First-principles data

With DFT (LDA), we obtain for Co2RuSi [Fm-3m] (same cell size and shape as Co2MnSi) a ⟨d_NN⟩ of 2.387 angstrom and an average Ru-site bond length (8 nearest neighbors) of 2.387 angstrom. With rVV10, we obtain for YGe2SbTe5 [P3m1] (same cell size and shape as ScGe2SbTe5) a ⟨d_NN⟩ of 2.989 angstrom and an average Y-site bond length (6 nearest neighbors) of 3.078 angstrom. With DFT-PBE, we obtain for La2Sb [I4/mmm] ((001) biaxial strain, ε_∥ = +2%, ε_⊥ = 0) a ⟨d_NN⟩ of 3.357 angstrom, a shortest Sb–X distance (X in the first shell) of 3.357 angstrom and a longest Sb bond length in the first coordination shell of 3.455 angstrom. With DFT-PBEsol, we obtain for SrTiO3 [P4mm] (same cell size and shape as BaTiO3) a ⟨d_NN⟩ of 2.063 angstrom and an average Sr-site bond length (12 nearest neighbors) of 2.837 angstrom. Calculations on WMoSe2Te2 [P-6m2] ((0001) biaxial strain, ε_∥ = +2.4%, ε_⊥ = 0) with rev-vdW-DF2 yield a ⟨d_NN⟩ of 2.660 angstrom, a shortest W–X distance (X in the first shell) of 2.732 angstrom and a longest W bond length in the first coordination shell of 2.732 angstrom. With DFT-PBEsol, we obtain for InGaAs2 [P-4m2] (same cell size and shape as InGaSb2) a ⟨d_NN⟩ of 2.708 angstrom and an average As-site bond length (4 nearest neighbors) of 2.738 angstrom. Calculations on a 2D slab of Mn2PVS6 with DFT-PBE yield a ⟨d_NN⟩ of 2.213 angstrom, a height difference Δz between the highest and lowest atoms of 3.098 angstrom, an a-axis lattice constant of 6.103 angstrom and an average V-site bond length (4 nearest neighbors) of 2.223 angstrom. Calculations on CaMgSi [Pnma] ((001) biaxial strain, ε_∥ = -2.25%, ε_⊥ = 0) with DFT-PBEsol yield a ⟨d_NN⟩ of 2.804 angstrom, a shortest Ca–X distance (X in the first shell) of 3.038 angstrom and a longest Ca bond length in the first coordination shell of 3.384 angstrom. With DFT-PBEsol, we obtain for ZrTi2O6 [C2] ((100) biaxial strain, ε_∥ = +1.5%, ε_⊥ = 0) a ⟨d_NN⟩ of 1.830 angstrom, a shortest Zr–X distance (X in the first shell) of 1.959 angstrom and a longest Zr bond length in the first coordination shell of 1.964 angstrom. Calculations on Pb2Zn2S3Se [P3m1] (same cell size and shape as Cd2Zn2S3Se) with DFT-r2SCAN yield a ⟨d_NN⟩ of 2.432 angstrom and an average Pb-site bond length (4 nearest neighbors) of 2.667 angstrom. Calculations on Pd2Si [Fm-3m] ((001) biaxial strain, ε_∥ = +1.5%, ε_⊥ = 0) with DFT-PBEsol yield a ⟨d_NN⟩ of 2.475 angstrom, a shortest Pd–X distance (X in the first shell) of 2.475 angstrom and a longest Pd bond length in the first coordination shell of 2.475 angstrom. Calculations on a 2D slab of GaAlTe2 (biaxially strained in plane by -0.8%) with DFT-PBEsol yield a ⟨d_NN⟩ of 2.566 angstrom, a height difference Δz between the highest and lowest atoms of 5.077 angstrom, a shortest Al–X distance (X in the first shell) of 2.475 angstrom and a longest Al bond length in the first coordination shell of 2.658 angstrom. With DFT-PBEsol, we obtain for a 2D slab of SnSe (biaxially strained in plane by -1%) a ⟨d_NN⟩ of 2.693 angstrom, a height difference Δz between the highest and lowest atoms of 2.734 angstrom, a shortest Sn–X distance (X in the first shell) of 2.693 angstrom and a longest Sn bond length in the first coordination shell of 2.970 angstrom. Calculations on a sheet of Ga2STe2 (on the lattice of Sb2STe2) with DFT-PBEsol yield a ⟨d_NN⟩ of 2.715 angstrom, a height difference Δz between the highest and lowest atoms of 5.969 angstrom and a mean first-shell distance at the Ga site of 2.764 angstrom. With DFT (LDA), we obtain for rutile-type SiO2 (sheared by +2.25% between the [001] and [110] axes) a ⟨d_NN⟩ of 1.755 angstrom, a shortest O–X distance (X in the first shell) of 1.748 angstrom and a longest O bond length in the first coordination shell of 1.802 angstrom. With DFT-PBE, we obtain for HfZrTi2W8 [P3m1] ((0001) biaxial strain, ε_∥ = +2.4%, ε_⊥ = 0) a ⟨d_NN⟩ of 2.813 angstrom, a shortest Hf–X distance (X in the first shell) of 3.147 angstrom and a longest Hf bond length in the first coordination shell of 3.361 angstrom.